Computed values

With transition-state theory on optB88-vdW//r2SCAN+rVV10 (no better than guessing on published processes), we obtain for the initial uptake of tricarbonyl(cycloheptatriene)molybdenum after the inhibitor acetic acid (100 Pa; a layer with a one-molecule gap in each cell wherever it stays) on bare TiN(100) versus amorphous Al2O3 with 7.2 OH per nm² (precursor at 10 Pa) (remark: r2SCAN+rVV10 missed its lab check on sticking probabilities; first steps on ideal surfaces, not a film's selectivity; one patch of a glass that a learned potential made; the limits are for a further step that takes 1 s or no time; the slab has a lower form; this approach missed its lab check on selectivity; uptake on Al2O3 is rough; uptake on TiN(100) is rough) a lower-bound log₁₀ uptake-rate ratio, TiN(100)/Al₂O₃, at 150 °C of 0.1, a lower-bound log₁₀ uptake-rate ratio, TiN(100)/Al₂O₃, at 250 °C of -2.4, a lower-bound log₁₀ uptake-rate ratio, TiN(100)/Al₂O₃, at 350 °C of -3.7, an upper limit of the base-10 logarithm of the uptake rate on TiN(100) relative to Al₂O₃ at 150 °C of 11.5, an upper limit of the base-10 logarithm of the uptake rate on TiN(100) relative to Al₂O₃ at 250 °C of 9.1 and an upper limit of the base-10 logarithm of the uptake rate on TiN(100) relative to Al₂O₃ at 350 °C of 7.5.